{"compound": "Ni8Sb2P", "space_group": "C2/m", "method": "r²SCAN", "density [g/cm³]": 8.996, "mean distance to the nearest neighbour [Å]": 2.326, "lattice constant a [Å]": 13.39, "lattice constant b [Å]": 4.109, "lattice constant c [Å]": 5.471, "β of the conventional cell [°]": 114.1}
{"compound": "Y2Au6Al", "space_group": "C2/m", "method": "HSE06", "remark": "doubtful: it includes the strain energy of another functional's geometry", "formation energy [eV/atom]": -0.67}
{"compound": "Ta5C3P2", "space_group": "R-3m", "system": "+3% uniaxial strain along [0001]", "method": "r²SCAN", "mean transverse strain [%]": -0.994}
{"compound": "ZrTaSn2S8", "space_group": "P2/m", "method": "r2SCAN+D3(BJ)", "density of states within about 0.4 eV of the Fermi level [states/eV per atom]": 0.197}
{"compound": "MgHgGe2P4", "space_group": "I-4", "system": "+1.2% uniaxial deformation along [001]", "method": "TM", "calculated band gap [eV]": 1.29}
{"compound": "Lu2MoO6", "space_group": "I-42m", "method": "PBEsol", "shear modulus (Hill average) [GPa]": 45.75, "Young's modulus (Hill average) [GPa]": 123.9, "elastic constant C11 [GPa]": 177.2, "elastic constant C12 [GPa]": 124.9, "elastic constant C13 [GPa]": 111.0}
{"compound": "Ru3Ge", "space_group": "P63/mmc", "method": "PET-OMat-S (machine-learned potential)", "remark": "without LO-TO splitting", "highest zone-center phonon [cm-1]": 238}
{"compound": "SnGe7Se4Te4", "space_group": "Pm", "method": "HSE06", "calculated smallest direct gap [eV]": 0.877}